Computed values

r2SCAN run on (112̄0)-oriented TiAuAl surface in #194, t_film = 6.6 Å finished: electronic DOS in a window of about ±0.2 eV centered on the Fermi energy = 0.984 states/eV per atom
HISS run on V10Mo in C2/m finished: electronic DOS in a window of about ±0.4 eV centered on the Fermi energy = 1.100 states/eV per atom
HSE06 run on InGa₄BP₆ in #156 finished: calculated maximum gap around the Fermi energy = 0.957 eV, calculated electronic gap between occupied and empty levels = 0.957 eV
r2SCAN run on (1 0 0)-oriented Ta₃W₃Mo₂ surface in #71, t_film = 8.0 Å finished: avg. NN distance rNN = 2.608 angstrom, slab thickness d between the centres of the outermost atoms = 6.288 angstrom, shortest interatomic contact = 2.447 angstrom
r2SCAN run on (0 0 1)-oriented Cu₂InSn surface in #59, t_film = 14.3 Å finished: electronic DOS in a window of about ±0.2 eV centered on the Fermi energy = 0.360 states/eV per atom
r2SCAN run on SrAlGa₅ in #99 (remark: doubtful: the cell and its end members may not have kept one structure) finished: energy relative to the composition-weighted average of SrGa₆ and SrAl₆ in their P4/mmm forms = 0.311 meV/atom
WC run on MgAlSbTe in Cm finished: volume per atom = 31.8 Å³ per atom
r2SCAN run on InGa₃As₃Sb in #160, Cd on the Ga site (Cd_Ga) (site 1 of 3), sublattice concentration 1/12 finished: electronic DOS in a window of about ±0.4 eV centered on the Fermi energy = 0.081 states/eV per atom
r2SCAN run on (0 0 1)-oriented BaMgAg surface in #62, t_film = 4.5 Å finished: electron work function = 2.13 eV
r2SCAN run on Hf₂PdSi₂ in #71 finished: formation energy per atom = -0.89 eV/atom
HSEsol run on orthorhombic MnAl₆ finished: electronic DOS in a window of about ±0.4 eV centered on the Fermi energy = 0.211 states/eV per atom
r2SCAN run on Ti₂W₃C₂N₃ in #156, S on the C site (S_C) (next to 6 W), sublattice concentration 1/8 finished: electronic DOS in a window of about ±0.4 eV centered on the Fermi energy = 0.370 states/eV per atom, spin polarization near the Fermi level = -8.13 %, total magnetization of the cell = 4.861 μ_B, maximum atom-resolved spin moment = 0.398 μ_B
PBEsol+D3(BJ) run on As₂SSe₂ in #166, atomically thin sheet, number of layers: 3 finished: CBM depth below vacuum = 4.60 eV
PBEsol run on (0 1 0)-oriented MnPt₆Zn₅ surface in #65, t_film = 12.0 Å (remark: not the ground state) finished: electronic DOS in a window of about ±0.2 eV centered on the Fermi energy = 0.350 states/eV per atom, spin polarization near the Fermi level = -11.17 %, maximum atom-resolved spin moment = 3.688 μ_B
LDA run on Cs₂NbClI₅ in #107, Te on the Cl site (Te_Cl), sublattice concentration 1/4 finished: electronic DOS in a window of about ±0.4 eV centered on the Fermi energy = 0.681 states/eV per atom
r2SCAN+D3(BJ) run on ZrSOI₂ in #2 (remark: doubtful) finished: average electron effective mass = 2.30 m_0
r2SCAN run on MnCu2Ga in P4/mmm, neutral Cu-on-Mn antisite, 32-atom cell finished: average displacement of first-nearest-neighbor atoms away from the defect site = -0.025 angstrom, greatest distance moved by any host atom = 0.037 angstrom
PBEsol run on CaCo₄As₂, (100) slab, film thickness ~14 Å, plane indexed on the ordered lattice, Bi replacing the outermost As atoms finished: calculated bandgap energy = 0.00 eV
PBEsol run on Ba₄Zn₂As₂BiSb in #6 finished: formation energy per atom = -0.86 eV/atom
BEEF-vdW run on Zr₃Ni₄Si₂ in #157, neutral Ni-site vacancy (V_Ni) (12-fold site), 27-site supercell finished: electronic DOS in a window of about ±0.4 eV centered on the Fermi energy = 0.789 states/eV per atom
PBEsol+DMFT run on WTiO₄ in #18 finished: maximum long-time d-shell magnetic moment in the paramagnetic phase = 0.095 μ_B, largest instantaneous d-shell moment m_inst = 1.203 μ_B, quasi-particle mass in units of the bare band mass = 1.075
HSE06 run on SnSi₃CGe₃ in #25, Al on the Si site (Al_Si) (next to 2 C), 8.33% Al substitution finished: electronic DOS in a window of about ±0.4 eV centered on the Fermi energy = 0.084 states/eV per atom
r2SCAN+SOC run on La₃In₄Ge in #140, neutral Ge-site vacancy (V_Ge), 32-site supercell finished: electronic DOS in a window of about ±0.4 eV centered on the Fermi energy = 0.586 states/eV per atom
HISS run on (1 0 0)-oriented AuAg₂Sn surface in #119, t_film = 6.5 Å (remark: doubtful: it includes the strain energy of another functional's geometry) finished: surface energy per unit area = 0.79 J/m²